## a-Si:H supercell of composition H12Si108 (hydrogen atomic fraction 10%), reaction Si-Si + H2O → Si-OH + H-Si of one molecule with one Si-Si bond, at one 2.37 Å bond picked as typical, with the attacked Si bonded to 4 Si, and the leaving Si to 4 Si at angles of 90°, 96° and 116° to the bond, at the transition state
r2SCAN+rVV10 results
remark: a learned potential made the glass; the highest of 2 saddles; a higher saddle may lie on the way
magnitude of the imaginary frequency with all other glass atoms fixed: 227 1/cm
interatomic distance between the attacked and leaving silicon atoms: 3.14 angstrom
distance from the molecule-derived O to the attacked Si site: 1.94 angstrom
d(O_molecule–H_transferred): 1.00 angstrom
leaving Si–transferred H separation: 2.47 angstrom

## Si(111):H (1 H per topmost Si), ordered monolayer of the alkyne C10H18 (Si-H* + R-C≡CH → Si-CH=CHR*, R = octyl), 5.21 molecules/nm², 2 per cell
optB88-vdW on rev-vdW-DF2 geometries results
remark: not checked against measurements
per-molecule reaction energy ΔEr (from the uncoated surface and gaseous reactant, ΔEr < 0 favorable): -2.52 eV

## bare non-crystalline InGaZnO4, Ga atom (in C4H10Ga; bonded to 2 C, and to 2 O of the surface) of reacted GaEt3 (split into C4H10Ga (on O) and C2H5 (on Ga)), 0.86 nm⁻² coverage
r2SCAN ΔSCF on r2SCAN+rVV10 geometries results
remark: not checked against measurements; one small patch, and a learned potential made the glass; other products may be lower
core-level Ga 2p3/2 binding-energy shift (relative to Ga bonded to 3 C in gaseous GaEt3): -0.60 eV
initial-state part of the Ga 2p3/2 shift (relative to Ga bonded to 3 C in gaseous GaEt3): 0.43 eV
final-state (screening) part of the Ga 2p3/2 shift (relative to Ga bonded to 3 C in gaseous GaEt3): -1.03 eV

## a-Ga-Zn-O (cation ratio Ga:Zn = 2:1), O atom (bonded to 2 Ga and 2 Zn; to 2 Ga and 1 Zn without the defect; 3.42 Å from the defect) at an O vacancy holding one H (charge +1; as H on metal; the missing O was bonded to 3 Ga; nearest metals Ga at 1.9 Å, Ga at 2.4 Å, Ga at 2.6 Å, Ga at 3.0 Å and Zn at 3.3 Å)
HSE06 on r2SCAN geometries results
remark: such values missed their lab check; a learned potential made the glass; includes a lasting rearrangement of the glass
¹⁷O quadrupole coupling constant (C_Q): 4.42 MHz

## gaseous SiHFClBr, name: bromochlorofluorosilane
binary-encounter-Bethe (BEB) theory on Hartree-Fock orbitals with an ωB97M-V threshold results
remark: not checked against measurements
electron-impact ionization rate constant (Maxwellian EEDF, Te = 2 eV): 1.4e-16 m³/s
electron-impact ionization rate constant (Maxwellian EEDF, Te = 3 eV): 1.5e-15 m³/s
electron-impact ionization rate constant (Maxwellian EEDF, Te = 5 eV): 1.2e-14 m³/s
electron-impact ionization rate constant (Maxwellian EEDF, Te = 10 eV): 6.6e-14 m³/s

## adsorbed SiHI3 on Co/Si-terminated CoSi(100)
detailed balance with unit sticking on r2SCAN+rVV10//rev-vdW-DF2 results
remark: the same calculation in rev-vdW-DF2 missed its lab check on binding energies; an adsorbate has partly split; some starts fell apart, so it may be short-lived; the slab's lower magnetic state isn't used
log10 of the desorption rate constant in s⁻¹ at 200 °C: -14.1
log10 of the desorption rate constant in s⁻¹ at 300 °C: -8.7
log10 of the desorption rate constant in s⁻¹ at 400 °C: -4.9

## monoclinic hafnium oxide, native O interstitial, q = +1, S = 1/2, approximately C1 symmetry
PBEsol on HSE06 geometries results
summed spin population Σρ(Hf): -0.01 electrons
summed spin population Σρ(O): 1.01 electrons

## bare Co(0001) slab, Cl atom (bonded to Mo) of intact adsorbed MoO2Cl2, 1.19 nm⁻² coverage
r2SCAN on r2SCAN+rVV10 geometries results
remark: partly dissociated, with a bond stretched by over 18%; at best metastable, as a reacted form is lower
Bader charge on Cl in the ground state: -0.53 e
Bader charge of Cl with the core hole (hole charge included): 0.04 e
Bader electrons gained by the adsorbate upon core-hole creation (overestimates the charge transfer): 0.77

## Cu(111) (clean surface), reaction triazole → C2H2N3* + H* (by C-H scission; triazole = 1,2,4-triazole), 0.88 nm² supercell
rev-vdW-DF2//r2SCAN+rVV10 results
remark: r2SCAN+rVV10 missed its lab check on barriers
activation energy from the adsorbed state: 1.21 eV
transition-state energy relative to the separated reactants: 0.45 eV

## adsorbed CH3CH(CH3)CH3 on Ru(10-11)
rev-vdW-DF2 results
zero-point energy change on adsorption (ΔZPE): -0.04 eV
Bader charge on the adsorbate (net): 0.01 e
work function change upon adsorption at one adsorbate per 0.93 nm²: -0.64 eV
maximum harmonic vibrational wavenumber of the adsorbate: 3009 1/cm

## gas-phase ion-pair formation e⁻ + InMe2(AsH3) → InMe2⁻ + AsH3⁺ + e⁻
CCSD(T)//ωB97X-D3(BJ) results
remark: not checked against measurements
0 K thermochemical limit for the reaction: 8.54 eV

## 3C-SiC (F-43m) with Bi on 3.12% of the Si sites (1.5×10²¹ cm⁻³), periodic array of neutral dopants, at the undoped r2SCAN lattice, no spin-orbit coupling
TASK on r2SCAN geometries results
remark: the same calculation in HSE06 missed its lab check
calculated change in Eg with doping (host-like valence edge to host-like conduction edge): -0.004 eV

## aqueous equilibrium [MoO3(OH)]⁻ + C9H7NO ⇌ [MoO3(C9H6NO)(H2O)]⁻, ligand, in any protonation state: 8-hydroxyquinolinate
ωB97M-V/SMD//B3LYP-D4 with no outer waters results
remark: not checked against measurements, and ωB97M-V/SMD's mean absolute error on binding constants is 8.1 log units
log10 equilibrium constant (25 °C): -1.4
standard Gibbs energy of reaction (ΔrG°) at 25 °C: 8.3 kJ mol⁻¹

## second intermediate along the pathway by which HCl breaks the Ge–O bond of Ge(OH)F2-OGe(OH)3 (a cluster representing GeO2) in water, 3 further explicit waters, etchant at 1 mol/L, its parts already together, associative path; at this point: adduct
B3LYP-D4/C-PCM results
Ge-O bond distance (bond to the leaving group): 1.820 angstrom
length of the new Ge-Cl bond: 2.261 angstrom
∠(new ligand–central atom–leaving group): 97 deg

## NH3 on the Mo/Si-terminated (110) surface of tetragonal MoSi2
rev-vdW-DF2 results
shortest N–Mo bond length between adsorbate and surface: 2.33 angstrom
N-H bond length of the adsorbed species: 1.02 angstrom

## an extra La atom in hydrogenated amorphous silicon nitride (SiN:H) with 20% H, charge +1, mean over cells
DFT (r2SCAN) results
remark: the glass is a bond-switching model
Bader charge on the lanthanum (La) atom at the migration transition state: 1.96 e
M_tot at the migration TS: 0 Bohr magnetons
La nearest-neighbor distance at the top of the migration barrier: 2.23 angstrom
saddle-point strain energy of the amorphous network during migration: 7.39 eV

## yttrium–scandium co-doped tetragonal ZrO2 (P42/nmc), on 3.12% and 3.12% of cation sites respectively, with 1.56% of O sites vacant as compensation, zero pressure, one Zr30YScO63 SQS
DFT (LDA) results
remark: not checked against measurements
shortest pseudocubic lattice parameter: 5.037 angstrom
intermediate pseudocubic lattice parameter: 5.038 angstrom
longest pseudocubic lattice parameter: 5.097 angstrom

## (101) surface of α-cristobalite SiO2 with a single-silanol density of 4.9 nm⁻², Mo atom (in C6H16MoN3; bonded to 3 N, and to O of the surface) of the adsorbed product of the step O-Mo(NtBu)2(NMe2)* → O-Mo(NtBu)(NMe2)(NH)* + Me2C=CH2 (earlier: Mo(NtBu)2(NMe2)2 binds at O-H and loses NMe2 as HNMe2), 0.61 nm⁻² coverage
HSE06 ΔSCF on r2SCAN+rVV10 geometries results
remark: its lab check passed, but had no case like this; its calibration, in a metal, may not carry over; the product may have lower forms; less sure for a transition metal in a compound
BE(Mo 3d5/2) relative to E_vac of the surface prior to adsorption (single-line experimental calibration): 237.15 eV

## ZB indium arsenide, Ge dopant on an As site, charge state -1, free-carrier scattering neglected, defect concentration 1 × 10²⁰ cm⁻³
r2SCAN + T-matrix and Boltzmann transport results
remark: this method missed its lab check on dopants that give free carriers; the defect's scattering is probably a little low; the change in the bonds probably reaches beyond the atoms calculated; the host's gap nearly or wholly closes in this functional
mean phonon-defect scattering rate τ⁻¹ at 0.5 THz from the force-constant perturbation VK alone: 0.0082 ns⁻¹
mean phonon-defect scattering rate τ⁻¹ at 1 THz from the force-constant perturbation VK alone: 0.36 ns⁻¹
mean phonon-defect scattering rate τ⁻¹ at 1.5 THz from the force-constant perturbation VK alone: 16 ns⁻¹
mean phonon-defect scattering rate τ⁻¹ at 2 THz from the force-constant perturbation VK alone: 9.4 ns⁻¹

## W(110) (clean surface), reaction Hf(NEtMe)4 → C12H31HfN4* + H* (by C-H scission; Hf(NEtMe)4 = tetrakis(ethylmethylamido)hafnium) at a full inhibitor layer of (dimethylamino)trimethylsilane (bound by SiMe3(NMe2) → SiC5H14N* + ½ H2; 2.0 per nm²), 1.48 nm² supercell
optB88-vdW//r2SCAN+rVV10 results
remark: not checked against measurements; the inhibitors move aside, over an unknown barrier
transition-state energy relative to the separated reactants: 0.39 eV
transition-state destabilization by the inhibitor (positive if raised), inhibited minus uninhibited surface at their respective best sites: 3.11 eV
reaction energy from the separated reactants to the adsorbed products: -0.64 eV

## PH2 on the silicon-terminated PtSi(011) surface, Miller index referred to axes b < a < c
rev-vdW-DF2 results
Bader charge on the adsorbate (net): -0.37 e
work function change upon adsorption at one adsorbate per 1.58 nm²: -0.07 eV
maximum harmonic vibrational wavenumber of the adsorbate: 2294 1/cm

## gaseous ZrF4(OH2), name: aquatetrafluorozirconium
B2GP-PLYP-D3(BJ)//ωB97X-D3(BJ) results
remark: not checked against measurements; DFT may falsely share the charge between the ion's pieces
adiabatic ionisation potential (AIP) for forming the cation as weakly bound fragments: 11.82 eV

## gas-phase reaction P(NiPr2)3 → PH(NiPr2)2 + iPrN=CMe2
transition-state theory on ωB97M-V//PBE0-D3(BJ) results
remark: not checked against measurements
log10(k∞/s⁻¹) at 200 °C: -22.6
log10(k∞/s⁻¹) at 300 °C: -16.2
log10(k∞/s⁻¹) at 400 °C: -11.7

## polar orthorhombic (Pca21) ZrO2 with Sc on 6.25% of the cation sites and compensating vacancies on 1.56% of the O sites, (111) film at +2% biaxial strain, one quasi-random Zr30Sc2O63 cell, lowest unconstrained path found for polarization reversal in 32 formula units
HSE06 on r2SCAN+rVV10 geometries results
calculated energy band gap (at the transition state): 5.27 eV

## Sb substituting for Si at the (111)[1-10] Σ3 symmetric tilt grain boundary in fluorite-type NiSi2, 1 solute atom per 0.88 nm²
DFT-PBEsol results
remark: not checked against measurements
energy of the solute at its most stable segregation site minus that on a substitutional site in bulk NiSi2: -1.72 eV

## SiFI2* → SiFI* + I* on the Si-terminated TaSi2(10-12) surface
harmonic transition-state theory on rev-vdW-DF2 results
remark: this method missed its lab check on barriers
log10 of the rate constant of the forward reaction in s⁻¹ at 200 °C: 11.4
log10 of the rate constant of the forward reaction in s⁻¹ at 300 °C: 11.7
log10 of the rate constant of the forward reaction in s⁻¹ at 400 °C: 11.8

## Mo(110) (clean surface), full inhibitor layer of HCOOH (bound by HCOOH → CHO2* + ½ H2), inhibitor coverage 7.2 nm⁻² (molecules), 1.54 nm² cell
r2SCAN+rVV10 results
remark: this method missed its lab check on layers' densities and losses; the full layer is bonded otherwise than a lone molecule
average reaction energy per molecule: -2.25 eV
energy change on re-adsorption of the most loosely bound inhibitor molecule: -2.25 eV

## NiAl in Pm-3m, step along [1-11] on the (110) surface, unreconstructed, one layer high, from the vicinal (3 2 -1) surface with terraces 5.8 Å wide
LDA on rescaled PBEsol geometries results
remark: the same calculation in r2SCAN+rVV10 missed its lab check
energy to form one repeat length of step edge: 743 meV
step line energy: 151.2 meV/Å

## gas-phase reaction Rh(CH2CHCH2)3 + H2O2 → Rh(CH2CHCH2)2(OOH) + CH3CHCH2
ωB97X-D3(BJ) results
ΔS of reaction at 1 bar and 298 K: 21.9 J/(mol K)
reaction zero-point energy change ΔE_ZPE: -2.1 kJ mol⁻¹

## the reaction Rh(Cp)* + O* → Rh* + cyclo[CH(O)CHCHCHCH]* on Rh(211)
harmonic transition-state theory on RPBE//rev-vdW-DF2 results
remark: the saddle is only one stage's, and another may be higher; a much lower path may exist; DFT didn't follow the whole path
log10 of the forward rate constant in s⁻¹ at 200 °C, per site at unit coverages: -12.5
log10 of the forward rate constant in s⁻¹ at 300 °C, per site at unit coverages: -8.0
log10 of the forward rate constant in s⁻¹ at 400 °C, per site at unit coverages: -4.9
base-10 logarithm of the per-site reverse rate constant in s⁻¹ at 300 °C and unit coverages: 2.2

## zinc-blende gallium phosphide in F-43m, phosphorus–gallium divacancy (Vac_P–Vac_Ga), charge -3, spin 1/2, about Cs symmetry, nucleus: Ga with 3 P at 2.39 to 2.41 Å, with the most spin
DD-PBE0 on HSE06 geometries results
remark: the isotropic part lacks core polarization
isotropic hf interaction constant a of ⁶⁹Ga: 2231 MHz
axial hyperfine coupling constant b of ⁶⁹Ga (with A∥ = a + 2b): 67.7 MHz

## an isolated pair of neutral Mo and Cd atoms, lowest electronic state found, classical scattering by the repulsive part of the potential, by centre-of-mass energy
scalar-relativistic Hartree-Fock results
remark: not checked against measurements
momentum-transport cross section for collisions at 100 eV: 5.26 Å²
momentum-transport cross section for collisions at 300 eV: 3.23 Å²
momentum-transport cross section for collisions at 1000 eV: 1.83 Å²
momentum-transport cross section for collisions at 3000 eV: 0.997 Å²